harmonic transition-state theory on rev-vdW-DF2 gives Cl atom transfer from adsorbed Ti(CH3)Cl to the Al-terminated Al3Ti(110) surface, leaving Ti(CH3)* (remark: this method missed its lab check on barriers; the program warned about an electronic state) a lg(k_fwd/s⁻¹) at 200 °C of 1.0, a lg(k_fwd/s⁻¹) at 300 °C of 3.1, a lg(k_fwd/s⁻¹) at 400 °C of 4.5 and a log₁₀(k_−1/s⁻¹), reverse step, per site with θ = 1 for each reacting adsorbate, T = 300 °C of 10.6.